Simulation summary

formula  symmetry  system  method  remark  result
Zr(OH)3–OZr(OH)3 + H2O (aqueous Zr–O cleavage, ZrO2 cluster model)  -  1 extra explicit H2O, pure water, hydrolysis  B3LYP-D4/C-PCM  this method missed its lab check; the metal has fewer neighbors than in many solids, so may react far more easily than its film; the metal may hold too few waters; ωB97M-V's barriers on metals are below measured ones; forms with a further bridge, which can be much lower, were left out  G(top) − G(bottom) at 25 °C for the two points that set the ωB97M-V barrier 45.1 kJ/mol
distorted cubic TaN(100) without adsorbates  -  Cl atom (bonded to Ta) of intact adsorbed TaCl5, adsorbate coverage of 0.65 per nm²  RPBE ΔSCF on r2SCAN+rVV10 geometries  its lab check passed, but had no case like this; the thin slab distorts; the surface is metastable, as it has a lower form; the slab is probably too thin, so it may be 0.4 eV off; a charge-transfer final state, so the main line may lie higher  Cl 2p3/2 binding energy (referenced to the Fermi level, calibrated to one measured line) 197.82 eV
amorphous In-Zn oxide (In:Zn = 2:1)  -  Zn atom (bonded to 4 O; 3.69 Å from the defect) at an O vacancy holding one H (charge -1; as H on metal; the missing O was bonded to 3 In; nearest metals In at 1.8 Å, In at 2.0 Å, In at 3.0 Å, In at 3.5 Å and Zn at 3.5 Å)  r2SCAN  such values missed their lab check; a learned potential made the glass; it may ionize in a larger cell; metals trap two of the electrons, and in HSE06 such forms are almost never as stable as charge +1; includes a lasting rearrangement of the glass  ⁶⁷Zn quadrupole coupling constant (C_Q) -29.1 MHz; EFG tensor asymmetry 0.67
amorphous Ga2O3  -  O atom (bonded to 2 Ga at 1.77 to 1.79 Å), defect-free, quenched sample 7  HSE06 on r2SCAN geometries  such values missed their lab check; a learned potential made the glass  ¹⁷O quadrupolar coupling constant C_Q -6.69 MHz
otherwise clean Si(001)-2×1 in which one C atom sits in the nearest like top site that has no bond to the site  -  reaction PH2* → PH* + H* (decomposition of an adsorbed fragment; the group's H moves to a surface Si atom that is two bonds from its site) at the two atoms of one dimer (Si-PH2 and Si-H), surface cell area 2.36 nm²  rev-vdW-DF2//r2SCAN+rVV10  r2SCAN+rVV10 missed its lab check on barriers; a bare dimer is flat rather than buckled in some state; its electronic state is in doubt  Ea,rev 0.60 eV
β-Si3N4  P63/m  substitutional Hf on the Si site neighboring substitutional Hf on the Si site, charge -2, atom: Hf with 5 N at 1.99 to 2.75 Å, part of the defect  r2SCAN  -  ground-state partial charge on hafnium from Bader analysis 2.11 e
zinc blende Si0.5Ge0.5  F-43m  substitutional Cr on the Si site, an ordered alloy, charge 0, spin 1, about Td symmetry, nucleus: Ge with 3 Si at 2.39 Å and 1 Cr at 2.48 Å, 2.48 Å from the atom with the most spin, mean of 4 alike  HSE06  may be spin-contaminated  integrated spin magnetization in the atom's Voronoi volume -0.202 electrons; s contribution to the site's PAW-sphere spin magnetisation -0.024 electrons; atomic p spin population ρp (PAW sphere) -0.132 electrons; d-orbital spin population in the atom's PAW sphere 0.007 electrons
hydroxylated (0001) slab of wurtzite ZnO (bridging OH: 5.6 nm⁻²)  -  surface Zn atom (bonded to 3 O, and to Cl of the adsorbate; 1.4 Å below the adsorbate-free surface's top heavy atom; Zn-O 1.92 to 1.96 Å, Zn-adsorbate Cl 2.41 Å) beside intact adsorbed HfCl4, adsorbate coverage of 0.92 per nm²  r2SCAN ΔSCF on r2SCAN+rVV10 geometries  its lab check passed, but had no case like this; the slab has an unscreened polarization field; the slab's own field lowers the top's lines by roughly 0.2 eV against the substrate's; its calibration, in a metal, may not carry over; a bond of the surface opens  BE(Zn 2p3/2) relative to E_vac of the surface prior to adsorption (single-line experimental calibration) 1024.50 eV
ferroelectric orthorhombic HfO2  -  substitutional Sr on the Hf site neighboring a H interstitial defect, charge 0, spin 1/2, about C1 symmetry, nucleus: O with 1 O at 2.06 Å and 4 Hf at 2.18 to 2.32 Å, 2.06 Å from the atom with the most spin  DD-PBE0 on HSE06 geometries  this charge is never the stable one; the electron may be partly the host's own  a_iso(¹⁷O) -75.6 MHz; ¹⁷O dipolar hyperfine coupling T (A∥ = a_iso + 2T) -59.7 MHz; ¹⁷O CQ -5.55 MHz; integrated spin magnetization in the atom's Voronoi volume 0.361 electrons
alpha-Al2O3  R-3c  substitutional Ca on the Al site neighboring an Al-site vacancy, charge -2, atom: O with 1 O at 1.49 Å, 2 Al at 1.87 to 1.93 Å and 1 Ca at 2.16 Å, 1.8 Å from the defect  r2SCAN ΔSCF  such values missed their lab check  initial-state component of the oxygen 1s XPS chemical shift, referenced to the defect-free host 1.93 eV
MeOH adsorbed on bare anatase TiO2(001)  -  coverage 0.78 per nm², reacted: split into CH3O (on Ti) and H (on O), 1 O-H bond opened  RPBE-D3//r2SCAN+rVV10  the real surface's reconstruction is left out; the surface is metastable, as it has a lower form; other products may be lower  E_ads for reactive adsorption from the gas phase (negative if exothermic) -1.98 eV
bilayer of a-HfO2 on top of a-InGa3Zn2O8  -  O vacancy with added H (charge +3; 4.2 Å into the amorphous InGa3Zn2O8 from the interface; nearest its centre are H at 0.0 Å, O at 1.0 Å and Ga at 2.4 Å) in a stack  PBEsol on HSE06 geometries  atoms' shifts narrowly missed their lab check; one small model of the interface; includes a wider rearrangement of the stack; atoms move off their sites; the passivant doesn't stay bonded at the defect  defect-induced initial-state Ga 2p core-level shift for one atom 2.5 Å from the defect center 0.36 eV; defect-induced initial-state O 1s core-level shift for one atom 2.7 Å from the defect center 0.28 eV; defect-induced initial-state In 3d core-level shift for one atom 2.8 Å from the defect center 0.46 eV; defect-induced initial-state O 1s core-level shift for one atom 2.9 Å from the defect center 0.04 eV; defect-induced initial-state Ga 2p core-level shift for one atom 3.1 Å from the defect center 0.46 eV; defect-induced O 1s core-level binding energy shift (initial-state approximation, single atom at 3.1 Å from the defect centre, lower-valued of 2 groups there) 0.13 eV
hydroxylated bixbyite-type Y2O3(111) (3.1 bridging OH nm⁻²)  -  band of the antisymmetric Mo-O stretch of O bonded to Mo and Y (2 modes per cell) at the reacting site after the step O-H* + MoO2Cl2 → O-MoO2Cl* + HCl, 1.9 nm² supercell  PBEsol  the product may have lower forms  average bond length for the stretching mode 1.734 Å
a free-standing (0001) film of 2 cation layers cut from wurtzite (P63mc) AlN  -  2×2 cell, with 3 × (OH⁻ added on the positive face and H⁺ added on the negative face) per 33 Å² cell  r2SCAN+rVV10  not checked against measurements; it may have no barrier to the lower form; sensitive to the arrangement of H; only metastable; the k-mesh can miss a band edge  bulk-referenced electron affinity (positive polarization face) 2.05 eV; EA (bulk band edge, negative polar face) -0.07 eV
GaAs  -  Ga-on-As antisite neighboring an As-site vacancy, spin magnetic moments of 1 and 0 μB in charge states 0 and -1, respectively, metastable in charge state -1  DD-r2SCAN  such values missed their lab check  PL FWHM (0 K, electron capture, initial charge 0) 0.13 eV; emission FWHM at 0 K for hole capture in charge state -1 0.12 eV
reaction MoI4(g) + 6 Si2Cl6(g) → MoSi2(s) + 6 SiCl4(g) + 4 SiCl3I(g)  -  -  RPBE//rev-vdW-DF2  this method missed its lab check, putting depositions too far uphill  ΔEel for the reaction -3.15 eV; ΔG_rxn (200 °C, each gas at 1 bar) -4.79 eV; ΔG_rxn (300 °C, each gas at 1 bar) -5.09 eV; ΔG_rxn (400 °C, each gas at 1 bar) -5.37 eV
Si(100)-2×1 fully terminated by H–Si–Si–H dimers  -  reaction Si-H* + InEt3 → Si-InEt2* + C2H6 (ligand exchange on a hydrogen-ended surface), 1.18 nm² surface cell  HSE06-D3(BJ)//r2SCAN+rVV10 with a ωB97M-V cluster correction  not checked against measurements  reactant adsorption energy (negative if bound) -0.78 eV; net energy change from isolated reactants to isolated products -1.35 eV; reaction energy from isolated reactants to adsorbed products (before desorption) -1.72 eV; volatile by-product desorption energy 0.37 eV
clean C54-TiSi2(001)  -  reacted AlMeCl2 (inserted into a surface bond), adsorbate coverage of 0.64 per nm²  r2SCAN on r2SCAN+rVV10 geometries  the thin slab distorts; the surface is metastable, as it has a lower form; other products may be lower  Φ (with adsorbate) 4.06 eV
CH2CH adsorbed on Al-terminated NiAl(100)  -  -  rev-vdW-DF2  -  total net Bader charge summed over the adsorbate atoms -2.13 e; work-function difference between the surface with and without the adsorbate, one adsorbate per 1.0 nm² -0.17 eV; wavenumber of the stiffest harmonic adsorbate mode 2931 cm-1
elementary step *N2H4 → 2 *NH2 on Mo(110) in the presence of 1.8 preadsorbed CH2CHCHCH2 species per nm²  -  1.12 nm² surface supercell  harmonic transition-state theory on r2SCAN+rVV10//rev-vdW-DF2  the same calculation in rev-vdW-DF2 missed its lab check on clean surfaces' barriers; the layer has a lower arrangement that the search missed  decadic logarithm of the forward rate coefficient in s⁻¹ at 200 °C 10.0; decadic logarithm of the forward rate coefficient in s⁻¹ at 300 °C 10.5; decadic logarithm of the forward rate coefficient in s⁻¹ at 400 °C 10.9; log10(k_rev/s⁻¹) at 300 °C, per site at unit coverages -19.1
I-doped InGaZnO4 (R3m, 1.56% of O sites, 7.7×10²⁰ cm⁻³)  -  Ga and Zn in separate layers, periodic neutral dopants, site beside 1 Ga and 3 Zn, undoped r2SCAN lattice, no SOC  LAK on r2SCAN geometries  not checked against measurements  ΔE on doping of the lowest split VBM level -0.212 eV; spectral weight in the lowest-energy level arising from valence band edge splitting 21 %; doping-induced shift of the second-lowest VBM-derived level -0.011 eV; spectral weight carried by the second-lowest component of the split valence band maximum 63 %
interstitial H near SiO2-covered polar faces of Al0.25Ga0.75N  -  amorphous SiO2 side of interface 2, 3.6 Å in, Al0.25Ga0.75N N face (000-1), bonds to 1 O when q = +1, to 1 Ga when q = -1  HISS  one site in one model; includes a wider rearrangement of the stack; the same calculation in HSE06 missed its lab check  +1/-1 CTL relative to the Al0.25Ga0.75N VBM 3.69 eV
trigonal Te  -  Pt interstitial defect  r2SCAN+rVV10  -  Pt–Te nearest-neighbour bond length for charge 0 2.54 Å
GaAs (F-43m) with Ca on 6.25% of the Ga sites (1.4×10²¹ cm⁻³)  -  periodic array of neutral dopants, at the undoped r2SCAN lattice, no spin-orbit coupling  HSE06 on r2SCAN geometries  this method missed its lab check  Burstein–Moss shift ΔEBM (undoped host, rigid bands, same hole concentration) 0.652 eV; optical effective mass of the undoped host at the same hole concentration in the rigid-band approximation 0.428 m_e; unscreened Drude plasma frequency of the pure host with equivalent rigid-band hole doping 2.10 eV
SnH2Cl2 + H2 → SnH3Cl + HCl (gas-phase protonolysis)  -  -  ωB97M-V//ωB97X-D3(BJ)  -  Eckart-barrier tunneling enhancement factor at the highest saddle point at 100 °C 2.1; Eckart-barrier tunneling enhancement factor at the highest saddle point at 200 °C 1.5; Eckart-barrier tunneling enhancement factor at the highest saddle point at 300 °C 1.3; Eckart-barrier tunneling enhancement factor at the highest saddle point at 400 °C 1.2
zinc-blende GaP  F-43m  Ir on Ga's site, net spin 0 μB at charge 0 and 1 μB at charge -1, in a metastable form at charge -1  DD-r2SCAN  the spin is unsure; a lower electronic state was found; such barriers missed their lab check, and real ones can be far lower  electron capture barrier from Marcus theory (initial charge state 0) 0.96 eV; Eb (Marcus), hole capture, q = -1 1.31 eV
adsorbed niobium cluster of 4 atoms on clean GaN(10-10)  -  most stable cluster geometry obtained, surface reaction not included  rev-vdW-DF2  the same calculation in r2SCAN+rVV10 missed its lab check; the intact adatom is only metastable; the flat form isn't level  energy released per atom when isolated adatoms aggregate into the cluster (positive if exothermic) 0.38 eV; energy required to detach a single atom from the cluster onto the bare surface as an isolated adatom 0.81 eV
gaseous Zr(NH2)2(NMe2)  -  name: diamido(dimethylamido)zirconium  binary-encounter-Bethe (BEB) theory on G0W0 levels//ωB97X-D3(BJ)  not checked against measurements  total electron-impact ionization cross section at 50 eV 20.0 Å²; total electron-impact ionization cross section at 70 eV 20.8 Å²; total electron-impact ionization cross section at 100 eV 20.0 Å²; total electron-impact ionization cross section at 200 eV 15.7 Å²; total electron-impact ionization cross section at 500 eV 9.16 Å²; total electron-impact ionization cross section at 1000 eV 5.54 Å²
clean InN(0001)-(2×2) with In adatoms  -  neutral B atom on In's site, surface cell area 1.30 nm²  HSE06-D3(BJ)//r2SCAN+rVV10  r2SCAN+rVV10 missed its lab check; its electronic state is in doubt  segregation energy from the fifth to the third atomic layer (negative if favorable) -0.17 eV
second intermediate in the aqueous cleavage of the Si-H bond of Si(OH)3-H by acid hydrolysis with H3O⁺  -  3 further explicit waters, etchant at 1 mol/L, associative path; at this point: adduct  B3LYP-D4/C-PCM  -  length of the Si–H bond to the leaving group 1.470 Å
amorphous In-Zn mixed oxide with a molar In-to-Zn ratio of 1:1  -  In atom (bonded to 5 O and 1 H; to 6 O without the defect; 2.13 Å from the defect) at an O vacancy holding one H (charge +1; as H on metal; the missing O was bonded to 2 In and 2 Zn; nearest metals Zn at 1.9 Å, In at 2.1 Å, In at 2.2 Å, Zn at 2.3 Å and Zn at 3.0 Å)  HSE06 on r2SCAN geometries  such values missed their lab check, which had only other elements; a learned potential made the glass; the sign means little, as η is near 1  C_Q(¹¹⁵In) 154 MHz
gaseous GaCl(NEt2)  -  name: chloro(diethylamido)gallium  G0W0@ωB97X-D3(BJ)//ωB97X-D3(BJ)  not checked against measurements  binding energy of the occupied level numbered 25 from the HOMO, degenerate sets counted once 27.8 eV